When rhombohedral FeF₃ (iron(III) fluoride) (R32) is calculated with r2SCAN+U, the density is 3.23 g/cm³ and the energy above competing phases is 63 meV/atom. When FeF3 (D0_12, R-3c) is measured, the density is 3.52 g/cm³. When MnRhGe (Pnma) is calculated with r2SCAN+rVV10, the density is 8.69 g/cm³, the energy above competing phases is 25 meV/atom, the cohesive energy is 4.96 eV/atom and the states at Fermi level is 0.25 per eV per atom. We ran GGA-PBEsol on rhombohedral Li₃Ti₄C (R3̄m) and found that its density is 2.85 g/cm³ and its states at Fermi level is 0.83 per eV per atom. We ran r2SCAN+rVV10 on double perovskite cesium sodium yttrium chloride and found that its density is 3.25 g/cm³, its energy above competing phases is -30 meV/atom and its cohesive energy is 4.03 eV/atom. We ran r²SCAN on tetragonal Fe₅Rh₇ (P4/mmm) and found that its density is 10.17 g/cm³, its energy above competing phases is 37 meV/atom, its cohesive energy is 5.28 eV/atom and its states at Fermi level is 0.65 per eV per atom. When orthorhombic YbPdIn₂ (Cmcm) is calculated with r²SCAN, the density is 9.48 g/cm³, the energy above competing phases is -38 meV/atom, the cohesive energy is 3.46 eV/atom and the states at Fermi level is 0.72 per eV per atom. We ran r²SCAN on wurtzite lithium fluoride and found that its density is 2.19 g/cm³, its energy above competing phases is 32 meV/atom and its cohesive energy is 4.37 eV/atom. As measured, LiF (Fm-3m) has a density of 2.6 g/cm³ (single crystal, 293 K) and a cohesive energy of 849 kJ/mol (298 K, enthalpy of atomization at 25 C). We ran r²SCAN on rhombohedral RbTlF₂ (R3̄m) and found that its density is 6.19 g/cm³, its energy above competing phases is 28 meV/atom and its cohesive energy is 3.48 eV/atom. When orthorhombic CsAgO₂ (Cmcm) is calculated with r²SCAN, the density is 4.68 g/cm³, the energy above competing phases is -39 meV/atom and the cohesive energy is 3.07 eV/atom. We ran r²SCAN on Cs2KRuF6 (Fm-3m) and found that its density is 4.59 g/cm³, its energy above competing phases is -25 meV/atom and its cohesive energy is 4.04 eV/atom. We ran r2SCAN+rVV10 on BaMnSb2 (Imm2) and found that its density is 5.92 g/cm³, its energy above competing phases is -22 meV/atom and its cohesive energy is 3.64 eV/atom. When orthorhombic EuFeC₂ (Amm2) is calculated with r²SCAN, the density is 7.11 g/cm³, the cohesive energy is 5.64 eV/atom and the states at Fermi level is 0.316 per eV per atom. We ran r2SCAN+U on cubic Sr₂MnVO₆ (Fm3̄m) and found that its density is 5.42 g/cm³, its energy above competing phases is 90 meV/atom and its states at Fermi level is 0.12 per eV per atom. When orthorhombic Pd₂Au₇P (Amm2) (no spin) is calculated with r²SCAN, the density is 15.99 g/cm³, the cohesive energy is 3.64 eV/atom and the states at Fermi level is 0.31 per eV per atom. When monoclinic Co₉P (C2/m) is calculated with r²SCAN, the density is 8.66 g/cm³ and the states at Fermi level is 0.733 per eV per atom. When monoclinic KAg₃Se₂ (C2/m) is calculated with GGA-PBE, the density is 5.79 g/cm³, the energy above competing phases is -8 meV/atom, the cohesive energy is 2.70 eV/atom and the states at Fermi level is 0.01 per eV per atom. When HfMnCo2H (Immm) is calculated with r²SCAN, the density is 9.99 g/cm³, the cohesive energy is 4.59 eV/atom and the states at Fermi level is 0.24 per eV per atom. When CsCo2As2 (I4/mmm) is calculated with r²SCAN, the density is 6.20 g/cm³, the cohesive energy is 3.55 eV/atom and the states at Fermi level is 0.355 per eV per atom. We ran r²SCAN on NaBaInSb2 (I-4m2) and found that its density is 5.33 g/cm³, its energy above competing phases is 40 meV/atom, its cohesive energy is 2.87 eV/atom and its states at Fermi level is 0.01 per eV per atom. When TaVMoOs (P4/nmm) is calculated with r²SCAN, the density is 14.25 g/cm³, the cohesive energy is 6.97 eV/atom and the states at Fermi level is 0.298 per eV per atom. When KLiMgAs2 (I-4m2) is calculated with r2SCAN+rVV10, the density is 3.31 g/cm³, the energy above competing phases is 70 meV/atom and the cohesive energy is 2.79 eV/atom. We ran r²SCAN on Er2CdGe2 (P4/mbm) and found that its density is 9.12 g/cm³, its energy above competing phases is -27 meV/atom and its states at Fermi level is 0.27 per eV per atom. When orthorhombic Mg₃SeBr₄ (I2₁2₁2₁) is calculated with GGA-PBE, the density is 2.46 g/cm³, the energy above competing phases is 50 meV/atom and the cohesive energy is 2.98 eV/atom. We ran r²SCAN on hexagonal Ba₈PdP (P6̄m2) and found that its density is 3.66 g/cm³, its cohesive energy is 2.79 eV/atom and its states at Fermi level is 0.75 per eV per atom.